Relaxed structures from a DFT study of these cases:
- the reaction Ga* + en(g) → Ga(en)* (en = ethylenediamine) at a top Ga atom (originally bonded to 5 F) on GaF3(01-12) at its fivefold site
- the reaction Ga(en)* + 3 F* → Ga vacancy + GaF3(en)(g) (en = ethylenediamine) at a top Ga atom (originally bonded to 5 F) on GaF3(01-12) at its fivefold site
- the reaction Ga* + 3 F* → Ga vacancy + GaF3(g) at a top Ga atom (originally bonded to 5 F) on GaF3(01-12) at its fivefold site
- the reaction Ga* + 3 F* + en(g) → Ga vacancy + GaF3(en)(g) (en = ethylenediamine) at a top Ga atom (originally bonded to 5 F) on GaF3(01-12) at its fivefold site
- the vacancy left by removing a top Ga atom (originally bonded to 5 F) and 3 F on GaF3(01-12) at its fivefold site
- the etch reaction GaF3(s) + en(g) → GaF3(en)(g) (en = ethylenediamine) of bulk GaF3 (R-3c)
- a top Ga atom (originally bonded to 5 F) carrying 1 en (en = ethylenediamine) on GaF3(01-12) at its fivefold site

They can include metastable forms and reference structures, such as a clean host or a free molecule. Learned potentials proposed many of the starting structures, and made any amorphous part.

A slab (C2F144Ga48H8N2), relaxed in r2SCAN+rVV10 with the first 56 atoms held:
204
Lattice="14.2072 0 0 0.9766 14.1736 0 0 0 30" pbc="T T F"
F 6.819 0.623 6
F 13.922 0.623 6
F 3.511 4.167 6.001
F 10.614 4.166 6
F 7.306 7.71 6
F 14.411 7.71 6
F 3.999 11.253 6
F 11.103 11.253 6
F 2.131 0.551 7.268
F 9.235 0.551 7.268
F 4.355 1.89 7.332
F 11.459 1.89 7.331
F 5.927 4.095 7.269
F 13.031 4.095 7.268
F 1.047 5.433 7.332
F 8.151 5.433 7.331
F 2.62 7.638 7.269
F 9.723 7.638 7.268
F 4.843 8.977 7.332
F 11.947 8.977 7.331
F 6.415 11.182 7.269
F 13.519 11.181 7.269
F 1.536 12.52 7.332
F 8.639 12.52 7.331
Ga 0.254 0.226 7.605
Ga 7.357 0.226 7.605
Ga 4.05 3.77 7.606
Ga 11.153 3.77 7.605
Ga 0.742 7.313 7.606
Ga 7.846 7.313 7.605
Ga 4.538 10.857 7.606
Ga 11.642 10.857 7.605
Ga 3.792 0.278 8.02
Ga 10.896 0.278 8.02
Ga 0.484 3.821 8.02
Ga 7.588 3.821 8.02
Ga 4.28 7.365 8.02
Ga 11.384 7.365 8.02
Ga 0.973 10.908 8.02
Ga 8.076 10.908 8.02
F 7.137 2.047 8.249
F 14.241 2.047 8.249
F 2.252 3.317 8.225
F 9.355 3.317 8.225
F 3.829 5.591 8.25
F 10.933 5.591 8.249
F 6.048 6.86 8.226
F 13.151 6.86 8.225
F 7.626 9.134 8.249
F 14.729 9.134 8.25
F 2.74 10.403 8.226
F 9.844 10.403 8.225
F 4.318 12.678 8.249
F 11.421 12.678 8.249
F 6.536 13.947 8.225
F 13.639 13.947 8.225
F 4.577 3.438 9.46
F 11.672 3.446 9.465
F 1.231 7.023 9.511
F 8.375 6.99 9.461
F 5.064 10.533 9.463
F 12.162 10.538 9.467
F 1.75 14.071 9.462
F 8.855 14.079 9.466
F 3.416 0.877 9.71
F 10.519 0.88 9.709
F 7.217 4.424 9.71
F 14.312 4.413 9.708
F 3.915 7.976 9.705
F 11.028 7.974 9.71
F 7.701 11.513 9.709
F 14.803 11.498 9.712
F 6.268 7.978 10.842
F 2.952 11.511 10.845
F 5.767 0.885 10.859
F 12.868 0.89 10.859
F 1.012 2.23 10.859
F 8.116 2.246 10.875
F 2.464 4.412 10.852
F 9.566 4.432 10.863
F 4.834 5.775 10.853
F 11.911 5.788 10.869
F 13.378 7.984 10.945
F 1.503 9.318 10.939
F 8.607 9.336 10.871
F 10.049 11.525 10.856
F 5.295 12.871 10.875
F 12.398 12.878 10.874
Ga 0.465 0.462 11.213
Ga 7.571 0.47 11.217
Ga 4.269 4.009 11.206
Ga 11.373 4.014 11.217
Ga 8.065 7.558 11.211
Ga 4.75 11.091 11.214
Ga 11.854 11.101 11.219
Ga 0.972 7.54 11.325
Ga 4.023 0.47 11.477
Ga 11.126 0.477 11.479
Ga 0.719 4 11.47
Ga 7.823 4.02 11.478
Ga 4.528 7.551 11.463
Ga 11.62 7.566 11.479
Ga 1.204 11.1 11.476
Ga 8.309 11.108 11.477
F 2.214 0.051 11.828
F 9.317 0.058 11.831
F 3.738 2.299 11.837
F 10.83 2.304 11.837
F 6.016 3.594 11.827
F 13.114 3.584 11.828
F 0.416 5.805 11.849
F 7.53 5.849 11.838
F 2.748 7.085 11.808
F 9.806 7.144 11.819
F 4.237 9.379 11.844
F 11.31 9.398 11.837
F 6.501 10.686 11.827
F 13.599 10.695 11.839
F 0.907 12.935 11.828
F 8.014 12.936 11.84
F 0.093 1.095 12.987
F 7.2 1.108 12.988
F 3.898 4.647 12.974
F 11.008 4.645 12.99
F 7.698 8.199 12.984
F 4.385 11.732 12.985
F 11.473 11.751 12.983
F 0.718 8.069 13.125
F 4.561 0.126 13.234
F 11.658 0.136 13.239
F 1.246 3.595 13.218
F 8.359 3.68 13.237
F 5.12 7.201 13.203
F 12.107 7.212 13.231
F 1.779 10.832 13.218
F 8.842 10.768 13.236
F 2.476 1.037 14.438
F 6.273 4.578 14.444
F 1.572 5.884 14.391
F 3.042 8.121 14.395
F 6.754 11.669 14.448
F 13.851 11.724 14.443
F 9.572 1.031 14.463
F 4.877 2.433 14.454
F 11.946 2.442 14.469
F 13.377 4.541 14.523
F 8.648 5.99 14.475
F 10.063 8.129 14.477
F 5.366 9.537 14.512
F 12.429 9.551 14.477
F 2.046 13.088 14.519
F 9.131 13.078 14.479
Ga 0.673 0.711 14.676
Ga 7.77 0.702 14.678
Ga 4.478 4.229 14.655
Ga 11.562 4.241 14.683
Ga 8.265 7.789 14.673
Ga 4.953 11.338 14.676
Ga 12.056 11.343 14.667
Ga 1.255 7.694 14.941
Ga 4.782 7.76 15.033
Ga 4.276 0.684 15.085
Ga 11.376 0.683 15.095
Ga 0.998 4.203 15.054
Ga 8.071 4.225 15.093
Ga 11.869 7.767 15.084
Ga 1.443 11.321 15.066
Ga 8.555 11.314 15.092
F 13.653 7.259 15.29
F 0.932 9.535 15.288
F 6.128 0.247 15.376
F 13.236 0.259 15.375
F 7.608 2.377 15.436
F 2.855 3.75 15.368
F 9.917 3.777 15.376
F 4.304 5.909 15.418
F 11.374 5.907 15.439
F 6.621 7.332 15.372
F 8.097 9.462 15.433
F 3.318 10.877 15.387
F 10.409 10.893 15.373
F 4.792 13.01 15.439
F 11.889 13.012 15.445
F 0.527 2.374 15.459
F 3.916 1.258 16.688
F 11.035 1.255 16.704
F 0.748 4.771 16.707
F 7.7 4.797 16.696
F 4.434 8.254 16.698
F 11.555 8.326 16.71
F 1.117 11.816 16.717
F 8.185 11.867 16.701
N 1.708 7.403 16.841
H 1.754 6.394 16.999
H 2.646 7.792 16.998
H 14.387 8.775 17.377
C 0.757 7.984 17.852
H 14.272 7.192 18.14
H 1.952 10.404 18.242
H 3.244 9.377 18.268
N 2.405 9.659 18.759
C 1.512 8.555 19.049
H 2.085 7.763 19.539
H 0.76 8.885 19.771

A slab (C2F144Ga48H8N2), relaxed in r2SCAN+rVV10 with the first 56 atoms held:
204
Lattice="14.2072 0 0 0.9766 14.1736 0 0 0 30" pbc="T T F"
F 6.819 0.623 6
F 13.922 0.623 6
F 3.511 4.167 6.001
F 10.614 4.166 6
F 7.306 7.71 6
F 14.411 7.71 6
F 3.999 11.253 6
F 11.103 11.253 6
F 2.131 0.551 7.268
F 9.235 0.551 7.268
F 4.355 1.89 7.332
F 11.459 1.89 7.331
F 5.927 4.095 7.269
F 13.031 4.095 7.268
F 1.047 5.433 7.332
F 8.151 5.433 7.331
F 2.62 7.638 7.269
F 9.723 7.638 7.268
F 4.843 8.977 7.332
F 11.947 8.977 7.331
F 6.415 11.182 7.269
F 13.519 11.181 7.269
F 1.536 12.52 7.332
F 8.639 12.52 7.331
Ga 0.254 0.226 7.605
Ga 7.357 0.226 7.605
Ga 4.05 3.77 7.606
Ga 11.153 3.77 7.605
Ga 0.742 7.313 7.606
Ga 7.846 7.313 7.605
Ga 4.538 10.857 7.606
Ga 11.642 10.857 7.605
Ga 3.792 0.278 8.02
Ga 10.896 0.278 8.02
Ga 0.484 3.821 8.02
Ga 7.588 3.821 8.02
Ga 4.28 7.365 8.02
Ga 11.384 7.365 8.02
Ga 0.973 10.908 8.02
Ga 8.076 10.908 8.02
F 7.137 2.047 8.249
F 14.241 2.047 8.249
F 2.252 3.317 8.225
F 9.355 3.317 8.225
F 3.829 5.591 8.25
F 10.933 5.591 8.249
F 6.048 6.86 8.226
F 13.151 6.86 8.225
F 7.626 9.134 8.249
F 14.729 9.134 8.25
F 2.74 10.403 8.226
F 9.844 10.403 8.225
F 4.318 12.678 8.249
F 11.421 12.678 8.249
F 6.536 13.947 8.225
F 13.639 13.947 8.225
F 4.578 3.438 9.46
F 11.673 3.445 9.464
F 1.227 7.026 9.516
F 8.374 6.99 9.461
F 5.064 10.534 9.464
F 12.162 10.536 9.465
F 1.753 14.07 9.46
F 8.855 14.078 9.466
F 3.417 0.878 9.71
F 10.517 0.88 9.709
F 7.217 4.423 9.71
F 14.313 4.415 9.708
F 3.918 7.973 9.707
F 11.029 7.975 9.71
F 7.7 11.513 9.709
F 14.802 11.498 9.711
F 6.268 7.977 10.845
F 2.951 11.512 10.846
F 5.768 0.885 10.86
F 12.868 0.888 10.854
F 1.013 2.231 10.854
F 8.117 2.245 10.875
F 2.465 4.413 10.851
F 9.567 4.431 10.862
F 4.836 5.776 10.857
F 11.911 5.788 10.869
F 1.501 9.317 10.94
F 8.606 9.336 10.87
F 10.048 11.524 10.853
F 5.296 12.871 10.875
F 12.397 12.878 10.87
F 13.378 7.985 10.953
Ga 0.466 0.462 11.209
Ga 7.572 0.469 11.216
Ga 4.27 4.01 11.207
Ga 11.374 4.013 11.215
Ga 8.065 7.557 11.211
Ga 4.749 11.092 11.215
Ga 11.852 11.101 11.215
Ga 0.973 7.541 11.337
Ga 4.024 0.47 11.477
Ga 11.127 0.476 11.477
Ga 0.72 4.001 11.468
Ga 7.824 4.019 11.478
Ga 4.528 7.551 11.469
Ga 11.62 7.566 11.478
Ga 1.203 11.099 11.474
Ga 8.308 11.107 11.476
F 2.215 0.053 11.828
F 9.318 0.058 11.831
F 3.74 2.299 11.838
F 10.832 2.303 11.837
F 6.017 3.593 11.828
F 13.114 3.583 11.826
F 7.532 5.847 11.839
F 2.749 7.083 11.811
F 9.806 7.144 11.819
F 4.236 9.38 11.843
F 11.309 9.398 11.837
F 6.501 10.688 11.828
F 13.596 10.696 11.836
F 0.907 12.935 11.825
F 8.016 12.935 11.841
F 0.416 5.805 11.853
F 0.091 1.099 12.979
F 7.203 1.107 12.988
F 3.901 4.646 12.975
F 11.006 4.644 12.988
F 7.701 8.199 12.983
F 4.388 11.735 12.986
F 11.467 11.753 12.978
F 0.725 8.069 13.138
F 4.566 0.127 13.234
F 11.66 0.134 13.236
F 1.251 3.596 13.215
F 8.363 3.676 13.236
F 5.113 7.204 13.211
F 12.103 7.207 13.231
F 1.778 10.82 13.213
F 8.839 10.769 13.237
F 2.481 1.036 14.44
F 6.279 4.576 14.446
F 1.569 5.888 14.403
F 3.036 8.119 14.408
F 13.85 11.715 14.423
F 9.576 1.026 14.467
F 4.883 2.433 14.46
F 11.948 2.439 14.472
F 13.378 4.542 14.508
F 8.655 5.985 14.472
F 10.061 8.125 14.485
F 5.364 9.541 14.496
F 12.428 9.548 14.473
F 6.755 11.672 14.465
F 2.051 13.086 14.482
F 9.132 13.075 14.487
Ga 0.677 0.704 14.664
Ga 7.773 0.7 14.677
Ga 4.482 4.23 14.655
Ga 11.567 4.24 14.68
Ga 8.262 7.783 14.671
Ga 4.951 11.335 14.677
Ga 12.057 11.342 14.658
Ga 0.998 4.199 15.05
Ga 1.259 7.698 14.97
Ga 4.78 7.766 15.049
Ga 4.279 0.683 15.085
Ga 11.382 0.679 15.093
Ga 8.077 4.223 15.09
Ga 11.866 7.768 15.08
Ga 1.445 11.325 15.055
Ga 8.556 11.308 15.095
F 13.654 7.271 15.288
F 0.934 9.543 15.311
F 6.132 0.246 15.379
F 13.24 0.25 15.365
F 0.526 2.364 15.446
F 7.613 2.374 15.437
F 2.858 3.747 15.365
F 9.923 3.774 15.374
F 4.307 5.903 15.427
F 11.383 5.905 15.445
F 6.625 7.321 15.368
F 8.095 9.458 15.431
F 3.309 10.887 15.383
F 10.413 10.886 15.367
F 4.794 13.01 15.438
F 11.895 13.006 15.444
F 3.922 1.25 16.693
F 11.046 1.241 16.708
F 0.739 4.74 16.703
F 7.717 4.787 16.698
F 4.459 8.271 16.701
F 11.573 8.314 16.716
F 1.09 11.9 16.678
F 8.205 11.857 16.711
H 2.179 6.446 16.902
N 1.756 7.37 16.86
H 2.478 8.058 17.126
H 14.098 9.366 17.437
H 14.032 6.912 17.626
C 0.717 7.447 17.936
H 1.594 10.593 18.217
C 14.637 8.902 18.263
N 1.69 9.613 18.453
H 1.132 6.94 18.811
H 13.962 8.927 19.127
H 2.02 9.544 19.407

A slab (C2F144Ga48H8N2), relaxed in r2SCAN+rVV10 with the first 56 atoms held:
204
Lattice="14.2072 0 0 0.9766 14.1736 0 0 0 30" pbc="T T F"
F 6.819 0.623 6
F 13.922 0.623 6
F 3.511 4.167 6.001
F 10.614 4.166 6
F 7.306 7.71 6
F 14.411 7.71 6
F 3.999 11.253 6
F 11.103 11.253 6
F 2.131 0.551 7.268
F 9.235 0.551 7.268
F 4.355 1.89 7.332
F 11.459 1.89 7.331
F 5.927 4.095 7.269
F 13.031 4.095 7.268
F 1.047 5.433 7.332
F 8.151 5.433 7.331
F 2.62 7.638 7.269
F 9.723 7.638 7.268
F 4.843 8.977 7.332
F 11.947 8.977 7.331
F 6.415 11.182 7.269
F 13.519 11.181 7.269
F 1.536 12.52 7.332
F 8.639 12.52 7.331
Ga 0.254 0.226 7.605
Ga 7.357 0.226 7.605
Ga 4.05 3.77 7.606
Ga 11.153 3.77 7.605
Ga 0.742 7.313 7.606
Ga 7.846 7.313 7.605
Ga 4.538 10.857 7.606
Ga 11.642 10.857 7.605
Ga 3.792 0.278 8.02
Ga 10.896 0.278 8.02
Ga 0.484 3.821 8.02
Ga 7.588 3.821 8.02
Ga 4.28 7.365 8.02
Ga 11.384 7.365 8.02
Ga 0.973 10.908 8.02
Ga 8.076 10.908 8.02
F 7.137 2.047 8.249
F 14.241 2.047 8.249
F 2.252 3.317 8.225
F 9.355 3.317 8.225
F 3.829 5.591 8.25
F 10.933 5.591 8.249
F 6.048 6.86 8.226
F 13.151 6.86 8.225
F 7.626 9.134 8.249
F 14.729 9.134 8.25
F 2.74 10.403 8.226
F 9.844 10.403 8.225
F 4.318 12.678 8.249
F 11.421 12.678 8.249
F 6.536 13.947 8.225
F 13.639 13.947 8.225
F 4.571 3.449 9.466
F 11.671 3.421 9.457
F 1.239 7.012 9.493
F 8.354 6.985 9.46
F 5.087 10.535 9.457
F 12.128 10.571 9.519
F 1.762 14.088 9.46
F 8.854 14.078 9.472
F 10.524 0.846 9.723
F 3.427 0.888 9.709
F 7.207 4.414 9.712
F 14.31 4.422 9.707
F 3.907 7.976 9.706
F 10.985 7.984 9.688
F 7.743 11.507 9.722
F 14.801 11.535 9.691
F 11.885 5.758 10.811
F 6.245 7.977 10.848
F 2.983 11.541 10.796
F 5.777 0.895 10.875
F 12.87 0.888 10.86
F 8.111 2.238 10.888
F 1.017 2.257 10.861
F 2.459 4.435 10.859
F 9.553 4.41 10.858
F 4.816 5.792 10.877
F 13.357 7.965 10.884
F 1.526 9.324 10.875
F 8.602 9.324 10.889
F 5.315 12.89 10.868
F 10.081 11.527 10.977
F 12.408 12.849 10.956
Ga 0.471 0.483 11.209
Ga 7.579 0.458 11.226
Ga 4.261 4.022 11.213
Ga 11.362 3.989 11.202
Ga 8.041 7.551 11.21
Ga 4.77 11.109 11.201
Ga 0.953 7.565 11.283
Ga 11.884 11.071 11.347
Ga 11.595 7.534 11.418
Ga 1.233 11.115 11.42
Ga 4.031 0.485 11.478
Ga 11.136 0.452 11.497
Ga 0.712 4.026 11.476
Ga 7.811 4.013 11.482
Ga 4.502 7.571 11.475
Ga 8.329 11.098 11.502
F 2.222 0.079 11.83
F 3.733 2.313 11.842
F 10.836 2.283 11.838
F 6.003 3.6 11.839
F 13.11 3.599 11.831
F 0.407 5.837 11.843
F 7.51 5.84 11.841
F 2.717 7.119 11.819
F 9.778 7.108 11.782
F 11.302 9.339 11.837
F 4.234 9.406 11.838
F 13.666 10.63 11.809
F 6.514 10.69 11.832
F 0.924 12.947 11.805
F 9.321 0.055 11.855
F 8.013 12.929 11.858
F 7.219 1.094 13.003
F 0.101 1.169 12.969
F 10.98 4.597 12.976
F 3.888 4.657 12.989
F 7.634 8.178 12.985
F 4.448 11.76 12.976
F 12.071 7.055 13.135
F 0.646 8.138 13.068
F 1.907 10.846 13.118
F 4.562 0.159 13.244
F 1.238 3.692 13.242
F 8.333 3.683 13.249
F 5.037 7.24 13.239
F 11.643 11.585 13.161
F 11.68 0.127 13.256
F 8.843 10.724 13.265
F 9.989 8.081 14.334
F 12.423 9.363 14.31
F 13.965 11.793 14.289
F 2.143 13.197 14.295
F 2.94 8.175 14.429
F 9.599 0.986 14.536
F 2.51 1.136 14.482
F 11.952 2.392 14.497
F 4.871 2.464 14.503
F 13.346 4.54 14.541
F 6.255 4.595 14.487
F 1.531 6.007 14.471
F 8.583 5.981 14.537
F 5.35 9.537 14.548
F 6.812 11.638 14.538
F 9.162 13.043 14.487
Ga 0.709 0.792 14.648
Ga 7.794 0.663 14.682
Ga 11.537 4.172 14.661
Ga 4.454 4.259 14.675
Ga 8.187 7.776 14.674
Ga 5.006 11.355 14.666
Ga 11.758 7.677 14.919
Ga 1.125 7.837 14.883
Ga 12.323 11.14 14.935
Ga 1.533 11.476 14.895
Ga 11.417 0.592 15.116
Ga 4.299 0.701 15.103
Ga 8.047 4.191 15.115
Ga 0.974 4.295 15.088
Ga 4.685 7.792 15.08
F 0.89 9.712 15.15
Ga 8.667 11.27 15.115
F 13.554 7.228 15.196
F 3.338 10.922 15.329
F 6.144 0.223 15.376
F 13.316 0.265 15.368
F 7.6 2.342 15.435
F 9.894 3.726 15.372
F 2.821 3.811 15.393
F 4.273 5.934 15.438
F 11.303 5.852 15.388
F 6.54 7.368 15.413
F 10.487 10.808 15.392
F 4.812 13.027 15.427
F 0.529 2.447 15.465
F 8.135 9.422 15.487
F 12 12.94 15.491
F 1.286 12.135 16.518
F 11.361 8.183 16.585
F 3.956 1.232 16.728
F 11.127 1.171 16.739
F 7.711 4.722 16.741
F 0.71 4.917 16.726
F 4.222 8.284 16.716
F 8.335 11.822 16.739
N 1.232 7.834 16.886
N 12.809 10.462 16.86
H 12.058 9.766 16.97
H 1.276 6.841 17.14
H 2.123 8.25 17.169
H 13.395 7.837 17.411
H 14.884 10.502 17.383
H 12.506 11.276 17.394
C 14.28 8.407 17.678
C 14.009 9.923 17.651
H 14.506 8.168 18.718
H 13.771 10.183 18.683
